DFT results

GW (G0W0 from r²SCAN) run on PS2 [P2_1, #4] finished: calculated band gap = 2.76 eV
DFT-r2SCAN run on BiPd2O4 [P-1] finished: energy of formation = -0.86 eV per atom